First-principles data

formula & space group & case & functional & remark & result \\
\hline
atomic oxygen occupying a subsurface interstice of aluminum/scandium-terminated Al3Sc(111) & - & the most weakly bound atom of an adsorbed layer of 10.3 O atoms/nm² (9 per cell), with the others left on the surface, most stable site up to 2.15 Å deep & rev-vdW-DF2 & the layer reconstructs the surface, and other reconstructions may be lower & largest displacement of a host atom (in the cell, from all its O atoms together) 1.12 Å; strain energy of the host lattice (in the cell, from all its O atoms together) 2.15 eV \\
α-AlF3(01-12) with an added AlF3 monomer & - & reaction Al* + 3 F* + HBr(g) → AlF2Br(g) + HF(g) at the added Al atom (originally bonded to 5 F), 1.92 nm² cell & RPBE//r²SCAN+rVV10 & r2SCAN+rVV10 missed its lab check on which materials etch & overall reaction energy per atom removed 2.01 eV \\
sinoite (disilicon dinitride oxide) & - & hydrogen-vacancy pair (H_i–Va_N), charge -1, spin 1/2, about C1 symmetry, nucleus: O with 2 Si at 1.62 to 1.66 Å, 1.66 Å from the atom with the most spin & hybrid DFT (HSE06) & this charge is never the stable one & principal ¹⁷O hyperfine value (smallest in size) -6.50 MHz; principal ¹⁷O hyperfine value (middle in size) -7.00 MHz; principal ¹⁷O hyperfine value (largest in size) -15.6 MHz; core-polarization part of the isotropic ¹⁷O hyperfine coupling 1.86 MHz \\
ZrCuSiAs & P4/nmm & r2SCAN structure & hybrid DFT (HSE06) & - & ballistic conductance per area (across the (001) plane) 0.128 ×10¹⁵ S/m²; ballistic conductance per area (across the (100) plane) 0.283 ×10¹⁵ S/m²; ballistic conductance per area (across the (110) plane) 0.249 ×10¹⁵ S/m²; ballistic conductance per area (across the (101) plane) 0.270 ×10¹⁵ S/m²; ballistic conductance per area (across the (111) plane) 0.244 ×10¹⁵ S/m² \\
(10-10)-oriented wurtzite ZnO with 6.0 HF/nm² adsorbed on a previously adsorbate-free surface & - & 1.34 nm² cell & r²SCAN+rVV10 & a rebuilt layer, which a real surface needn't reach & mean Bader charge before the modification (lifted surface O bonded to 2 H of the added atoms) -1.24 e; mean Bader charge after the modification (lifted surface O bonded to 2 H of the added atoms) -1.23 e \\
Gd-doped tetragonal (P42/nmc) HfO2 with Gd on 6.25% of cation sites and compensating vacancies on 1.56% of O sites & - & clamped to the polar phase's (111) plane at -1% biaxial strain, in its own lowest orientation, one quasi-random Hf30Gd2O63 cell & HSE06 on r²SCAN+rVV10 geometries & not checked against measurements; the tetragonal cell is distorted, and is tetragonal only on average; 4f levels left out & calculated band gap (counting any defect levels) 5.97 eV \\
amorphous InGaZnO4 & - & O atom (bonded to 2 In and 1 Ga; 3.97 Å from the defect) at interstitial H (charge -1; as H on metal; nearest metals Zn at 1.7 Å, In at 1.9 Å, Zn at 2.7 Å, In at 2.9 Å and Ga at 3.3 Å) & DFT (r2SCAN) & such values missed their lab check; a learned potential made the glass; usually not the lowest form at this charge; includes a lasting rearrangement of the glass & quadrupole coupling C_Q of ¹⁷O 5.23 MHz; field-gradient asymmetry η 0.31 \\
Ga2O3 glass & - & reaction Ga-O + H2O → Ga-OH + H-O of one molecule with one Ga-O bond, at one 1.84 Å bond picked as typical, with the attacked Ga bonded to 4 O, and the leaving O to 3 Ga at angles of 114° and 114° to the bond & r²SCAN+rVV10 & a learned potential made the glass & calculated gap of the cell at Γ (before the molecule comes) 2.53 eV; calculated gap of the cell at Γ (with the molecule beside it, before it reacts) 2.53 eV \\
w-Al0.75Sc0.25N:Y with Y at 8.33% of cation sites & - & (0001) film at -1% biaxial strain, one quasi-random Al32Sc12Y4N48 cell, uniform polarization reversal through the layered hexagonal structure & DFT (LDA) & - & spontaneous polarization (half the charge switched along c) 114.7 μC/cm² \\
bare Ru(0001) slab & - & C atom (bonded to N and 2 C) of intact adsorbed aniline, coverage 0.99 per nm² & RPBE ΔSCF on r²SCAN+rVV10 geometries & not checked against measurements & core-level C 1s binding-energy shift (relative to C bonded to N and 2 C in gaseous aniline, after adding the adsorbate-free surface's work function) -0.49 eV \\
copper (Cu) & Fm-3m, #225 & fluorine at an interstitial site (F_i), another low site, F next to 4 Cu, 1.55 Å from the nearest ideal Cu site & r²SCAN+rVV10 on rescaled r²SCAN geometries & not checked against measurements & relative energy (above r2SCAN's most stable site, which has F next to 6 Cu; without zero-point energy) 0.02 eV \\
amorphous 2:1:1 indium-gallium-zinc oxide & - & O atom (neighbours Ga at 1.82 Å (which has 4 O), Zn at 1.88 Å (4 O), Zn at 2.01 Å (4 O), Ga at 2.22 Å (5 O); 3.53 Å from the defect) at an O vacancy (charge +2; the missing O was bonded to 2 In and 2 Zn; nearest metals Zn at 1.8 Å, Zn at 2.1 Å, In at 2.3 Å, In at 2.7 Å and Ga at 3.3 Å) & r²SCAN with half a core hole & such values missed their lab check; a learned potential made the glass; includes a lasting rearrangement of the glass & shift of the onset of the O K-edge absorption (relative to the same atom without the defect) 0.13 eV; shift of the centroid of the O K-edge absorption (relative to the same atom without the defect) 0.62 eV \\